DFT results

r²SCAN+rVV10 gives a free-standing (010) slab of antipolar orthorhombic (Pbca) HfO2 with 5 cation layers (indices in the a, b, c = 10.0, 5.2, 5.0 Å setting, adsorbate-free) (remark: not checked against measurements) an average bond length in cation layer 1 from the surface (averaged over both surfaces) of 2.046 Å, an average bond length in cation layer 2 from the surface (averaged over both surfaces) of 2.124 Å and an average bond length in cation layer 3 from the surface (averaged over both surfaces) of 2.131 Å.
r²SCAN+rVV10 gives an unsupported 8-cation-layer ZrO2 (011) slab cleaved from the monoclinic P21/c phase (1 O removed per 38 Å² of each surface, with 2 Cl added in place of each) (remark: not checked against measurements) an average bond length in cation layer 1 from the surface (averaged over both surfaces) of 2.183 Å, an average bond length in cation layer 2 from the surface (averaged over both surfaces) of 2.135 Å, an average bond length in cation layer 3 from the surface (averaged over both surfaces) of 2.141 Å and an average bond length in cation layer 4 from the surface (averaged over both surfaces) of 2.141 Å.
r²SCAN+rVV10 predicts that an unsupported 5-cation-layer Hf0.5Zr0.5O2 (111) slab cleaved from the monoclinic P21/c phase (Hf and Zr alternate layer by layer, nitrogen incorporated on each face as 1 × (2 N for 3 O) per 49 Å²) (remark: not checked against measurements) has an average bond length d_avg in cation layer 1 counted from the side where the vacuum level is higher of 2.098 Å, an average bond length d_avg in cation layer 2 counted from the side where the vacuum level is higher of 2.142 Å, an average bond length d_avg in cation layer 3 counted from the side where the vacuum level is higher of 2.131 Å, an average bond length d_avg in cation layer 4 counted from the side where the vacuum level is higher of 2.135 Å and an average bond length d_avg in cation layer 5 counted from the side where the vacuum level is higher of 2.112 Å.